## Sc4AuC2P (P-6m2)
r²SCAN results
mean atomic volume: 16.3 Å3/atom

## Pt7GaGe2 (I4/mmm)
r²SCAN results
shear modulus of elasticity: 54.9 GPa
modulus of elasticity: 152 GPa
ν: 0.38
volumetric mass density: 16.5 g/cm³
modulus of hydrostatic compression: 212 GPa
AU: 0.76

## Hf3Au4Si2 (P-62m)
r²SCAN results
R(450 nm): 56 %
R(550 nm): 49 %
R(633 nm): 48 %
R(650 nm): 48 %

## Y(CN2)F (P21/m)
r²SCAN results
nearest-neighbour bond length d(C–N): 1.21 angstrom
nearest-neighbour bond length d(Y–F): 2.32 angstrom

## La2NiGe2 (C2/m)
r²SCAN results
mean atomic volume: 23.0 Å3/atom

## Sm2Co3Ga9 (Cmcm)
r²SCAN results
Ga 4p PDOS per atom integrated over occupied states: 2.1
centroid of the occupied Ga 4p PDOS (EF = 0): -3.58 eV

## PtAlIrO6 (P-31c)
r²SCAN results
modulus of the Ir atomic spin moment with SO coupling: 0.52 μ_B
total spin magnetic moment with spin-orbit coupling: 1.54 μB per formula unit

## Sr2AgIn8 (P4/mmm)
r²SCAN results
nearest-neighbour bond length d(Ag–In): 2.89 angstrom
minimum In–In interatomic distance: 3.11 angstrom
nearest-neighbour bond length d(Sr–In): 3.36 angstrom